Simulation summary

K at the Σ5 (310)[001] symmetric tilt grain boundary in fcc Au, substituting for Au 1.4 Å from the boundary plane, one solute atom per 0.54 nm² by r2SCAN (remark: this method missed its lab check; may depend strongly on the coverage) -> segregation energy from a substitutional site in bulk Au (negative if bound) -1.30 eV
the reaction Al(CH3)2* + CuI* → Al(CH3)2I* + Cu* on Al/Cu-terminated θ-CuAl2(101) by r2SCAN+rVV10//rev-vdW-DF2 (remark: the same calculation in rev-vdW-DF2 missed its lab check) -> activation barrier from the separately adsorbed reactants 0.47 eV
amorphous Ga-Zn oxide (Ga:Zn = 1:2), O atom (bonded to 2 Ga and 2 Zn; 2.89 Å from the defect) at an O vacancy with one H 2.8 Å away (charge -1; as H on metal; the missing O was bonded to 3 Ga; the metals nearest to the vacant site are Ga at 1.5 Å, Ga at 1.6 Å, Ga at 2.5 Å, Zn at 3.3 Å and Zn at 3.7 Å) by HSE06 on r2SCAN geometries (remark: such values missed their lab check; a learned potential made the glass; metals trap two of the electrons, and in HSE06 such forms are almost never as stable as charge +1) -> quadrupole coupling C_Q of ¹⁷O -3.37 MHz
amorphous Ga-Zn oxide (Ga:Zn = 5:1), O atom (bonded to 2 Ga and 1 Zn; 3.32 Å from the defect) at an O vacancy (charge +2; the missing O was bonded to 3 Ga; nearest metals Ga at 1.8 Å, Ga at 2.4 Å, Ga at 2.6 Å, Ga at 2.9 Å and Ga at 3.3 Å) by HSE06 on r2SCAN geometries (remark: such values missed their lab check; a learned potential made the glass; includes a lasting rearrangement of the glass) -> quadrupole coupling C_Q of ¹⁷O 4.65 MHz
In-Ga-O in the amorphous phase (In:Ga at. ratio 1:5), O atom (bonded to 1 In and 2 Ga at 1.80 to 2.18 Å), defect-free, quenched sample 3 by HSE06 on r2SCAN geometries (remark: such values missed their lab check; a learned potential made the glass) -> quadrupole coupling C_Q of ¹⁷O 4.64 MHz
hydroxyl-covered α-Al2O3(0001) surface bearing 15.3 bridging OH groups nm⁻², reaction O-H* + Co(iPr-amd)2 → O-Co(iPr-amd)* + HiPr-amd (first ligand exchange; iPr-amd = N,N'-diisopropylacetamidinato), 1.37 nm² cell by HSE06-D3(BJ)//r2SCAN+rVV10 (remark: r2SCAN+rVV10 missed its lab check on barriers; crowded by its periodic images) -> activation barrier (from the adsorbed state) 0.55 eV, transition-state energy (relative to the separated reactants) -0.88 eV, reverse barrier (from the adsorbed products) 0.39 eV
H at an interstitial site near the interface between (11-20)-oriented 4H-SiC and its SiO2 overlayer, 1.5 Å into the 4H-SiC from interface 1, bonded to 1 C + 1 Si at charge +1, bonded to 2 Si at charge -1 by HISS (remark: one site in one model; a metastable level in HSE06; the same calculation in HSE06 missed its lab check) -> transition level above valence band of 4H-SiC (+1/0) 2.39 eV, transition level above valence band of 4H-SiC (0/-1) 2.32 eV
fluorinated (110)-oriented rutile SnO2 with a surface fluorine concentration of 9.3 atoms nm⁻², reaction Sn* + 4 F* + 3 HNMe2(g) → Sn vacancy + SnF(NMe2)3(g) + 3 HF(g) at a top Sn atom (originally bonded to 5 O and 1 F), 1.29 nm² cell by r2SCAN+rVV10 (remark: this method missed its lab check on which materials etch; sensitive to the slab's thickness) -> overall reaction energy per atom removed 7.53 eV
clean (110) face of GeO2 in the tetragonal rutile structure, etch step Br2(g) → Br (on 1 Ge) + Br (on 1 O) (Br2 breaking its Br-Br bond), 1.07 nm² cell by transition-state theory on RPBE//r2SCAN+rVV10 (remark: not checked against measurements; may be too low, as electrons may enter the slab's coarsely sampled conduction band; sensitive to the slab's thickness) -> log10 of the rate of crossing the barrier in s⁻¹ (from the gas at 1 Torr, per free site, 250 °C) -13.2, log10 of the rate of crossing the barrier in s⁻¹ (from the gas at 1 Torr, per free site, 600 °C) -7.2
transition state of the gas-phase abstraction Ti(N(CH3)2)2Cl2 + O → Ti(CH3NCH2)(N(CH3)2)Cl2 + OH, triplet path by ωB97X-D3(BJ) -> C-H distance (breaking bond) 1.41 Å, C-H Mayer bond order (breaking bond) 0.50, O-H distance (forming bond) 1.26 Å, O-H Mayer bond order (forming bond) 0.39
wurtzite AlN (space group P63mc), Si on Al's site next to Zn on Al's site, charge 0, atom: N with 1 Si at 1.73 Å, 2 Al at 1.89 to 1.90 Å and 1 Zn at 2.08 Å, 1.7 Å from the defect by PBEsol ΔSCF on r2SCAN geometries (remark: such values missed their lab check) -> core-level N 1s binding-energy shift (relative to the perfect crystal) 0.25 eV
CuAu-ordered GaAlAs2, Pd interstitial defect (Pd(i)), an ordered alloy by DD-RSH-CAM (remark: a lower state may be missing; a further charge may be stable; this method missed its lab check) -> highest stable charge 1 e, lowest stable charge 0.00 e